Task: estimate the the study of a defect (r²SCAN, against HSE06's band edges) result for interstitial H in CuRhO2 (P63/mmc).
Answer: E_f(defect) at EF = (EV + EC)/2 for the most favorable chemical potentials 1.53 eV and formation energy of interstitial H⁺ with the Fermi level at the valence band maximum 0.89 eV

Q: What does the study of a defect (r²SCAN, against HSE06's band edges) give for a N-for-O substitution in delafossite silver aluminate (R3̄m)?
A: The E_f(defect) at EF = (EV + EC)/2 for the most favorable chemical potentials is 5.01 eV.

Q: What does the study of a defect (r²SCAN+rVV10, against HSE06's band edges, with one trapped carrier's self-interaction removed) give for a H interstitial defect in Ba₂Bi₂O₅ (P2₁/c)?
A: The E_f(defect) at EF = (EV + EC)/2 for the most favorable chemical potentials is 0.07 eV.

Task: estimate the the study of a defect (r²SCAN, against HSE06's band edges) result for interstitial H in Lu2S3 (Pnma).
Answer: E_f(defect) at EF = (EV + EC)/2 for the most favorable chemical potentials 0.92 eV

Task: estimate the the study of a defect (r²SCAN+rVV10, against HSE06's band edges, with one trapped carrier's self-interaction removed) result for Zn on Al's site in Al2TeS2 (I41md).
Answer: E_f(defect) at EF = (EV + EC)/2 for the most favorable chemical potentials 0.41 eV

Task: estimate the the study of a defect (r²SCAN+rVV10, against HSE06's band edges) result for interstitial H in Cs3Sb2Br9 (P-3m1).
Answer: E_f(defect) at EF = (EV + EC)/2 for the most favorable chemical potentials 1.81 eV

Task: estimate the the study of a defect (r²SCAN, against HSE06's band edges, with one trapped carrier's self-interaction removed) result for a H interstitial defect in SbO(PO₄) (C2/c).
Answer: E_f(defect) at EF = (EV + EC)/2 for the most favorable chemical potentials -0.35 eV

Q: What does the study of a defect (r²SCAN+rVV10, against HSE06's band edges) give for a H interstitial defect in LiAg₂I₃ (Imm2)?
A: The E_f(defect) at EF = (EV + EC)/2 for the most favorable chemical potentials is 1.88 eV.

Q: What does the study of a defect (r²SCAN+rVV10, against HSE06's band edges) give for a H interstitial defect in CsSrSb (P4/nmm)?
A: The E_f(defect) at EF = (EV + EC)/2 for the most favorable chemical potentials is 1.33 eV.

Q: What does the study of a defect (r²SCAN, against HSE06's band edges) give for interstitial H in BeTe (F-43m)?
A: The E_f(defect) at EF = (EV + EC)/2 for the most favorable chemical potentials is 2.02 eV.

Q: What does the study of a defect (r²SCAN+rVV10, against HSE06's band edges) give for a Sb-for-Te substitution in Cs₃AlTe₃ (P2₁/c)?
A: The E_f(defect) at EF = (EV + EC)/2 for the most favorable chemical potentials is 0.41 eV.

Task: estimate the the study of a defect (r²SCAN, against HSE06's band edges, with one trapped carrier's self-interaction removed) result for S on Cl's site in Li4NCl (R-3m).
Answer: E_f(defect) at EF = (EV + EC)/2 for the most favorable chemical potentials 0.26 eV